Calculated properties

| Formula | Symmetry | System | Functional | Mean density of states in a window of roughly ±0.2 eV centred on E_F [states/eV per atom] | Spin polarization ratio near the Fermi energy [%] | Largest atomic spin magnetic moment [μB] | Elastic strain energy [meV per atom] | Uniaxial tensile stress (negative in compression) [GPa] |
|---|---|---|---|---|---|---|---|---|
| CuGaCr2Se6 | R3 | +0.5% uniaxial strain along [0001] | GGA-PBEsol | 0.340 | 54.53 | 2.531 | 0.042 | 0.191 |